Computed values

## SrTiPd$_2$Al (I$\bar{4}$m2)
MACE-MPA-0 (machine-learned potential) results
single-crystal elastic constant C44: 28.79 GPa
Poisson's ratio (Voigt–Reuss–Hill average): 0.332